First-principles data

## tetragonal FeNaP(101) surface (space group P4/nmm, no. 129), 9.8 Å thick layer
r²SCAN results
net moment: 0.74 μB per atom

## Pb2CdS3 (space group Imm2)
HISS results
theoretical widest gap near the Fermi level: 1.546 eV
theoretical gap between filled and empty levels: 1.546 eV

## tetragonal CuNiCo2 (space group I-4m2, no. 119), neutral vacancy on the Co sublattice (site 2 of 2), 32-atom supercell
r²SCAN results
mean outward shift of the defect site's first shell of neighbours: -0.028 Å
largest shift of a host atom: 0.049 Å

## tetragonal Pd4LaP2 (space group P4_2/mnm, no. 136)
r2SCAN+D3(BJ) results
density of states within about 0.4 eV of the Fermi level: 0.592 states/eV per atom

## orthorhombic PtGeTe(010) surface (space group Pca2_1, no. 29), 12.6 Å thick layer
r²SCAN results
electron affinity: 5.03 eV

## CaFeSn3 (space group I4mm), (100) surface, 9.4 Å film
GGA-PBEsol results
density of states within about 0.2 eV of the Fermi level: 0.750 states/eV per atom
spin polarisation near the Fermi level: -35.39 %

## L21 InAg2Ho, Mg replacing In, 1 of 8 replaced
MS0 results
remark: doubtful: it includes the strain energy of another functional's geometry
substitution energy: -2.97 eV

## rhombohedral La2PTe (space group R-3m, no. 166), I replacing Te, 1 of 7 replaced
r2SCAN+SOC results
density of states within about 0.4 eV of the Fermi level: 0.423 states/eV per atom

## CsCl-type TmAu (space group Pm-3m)
HSE results
net moment: 0.79 μB per atom

## hexagonal Co2La(11-20) surface (space group P6/mmm, no. 191), 5.8 Å thick layer
GGA-PBEsol results
surface energy: 1.72 J/m²

## C40 chromium disilicide
r²SCAN results
lattice constant a: 4.366 Å
lattice constant c: 6.316 Å
density: 5.167 g/cm³
mean distance to the nearest neighbour: 2.453 Å
shortest distance between two atoms: 2.452 Å
experiment: a = 4.428, c = 6.369 Å (hexagonal CrSi2 type, 300 K), density = 4910 kg/m³ (C40)

## trigonal Pt5Se8Te2 (space group P3m1, no. 156)
HSE06+D3(BJ) results
density of states within about 0.4 eV of the Fermi level: 0.238 states/eV per atom

## cubic AlCoFe2(110) surface (space group F-43m, no. 216), 4.0 Å thick layer
HISS results
theoretical band gap: 0.00 eV

## tetragonal Cu3NiZr2Si4 (space group P-4m2, no. 115), Ag replacing Cu (site 1 of 3), 1 of 12 replaced
r2SCAN+SOC results
density of states within about 0.4 eV of the Fermi level: 0.240 states/eV per atom

## AlBAs2 (space group R3m), (11-20) surface, 3.7 Å film
TASK results
electron affinity: 3.85 eV

## orthorhombic bismuth manganese trioxide(001) surface, 8.1 Å thick layer
GGA-PBEsol results
density of states within about 0.2 eV of the Fermi level: 0.157 states/eV per atom
spin polarisation near the Fermi level: 90.52 %
largest spin moment on one atom: 3.301 μB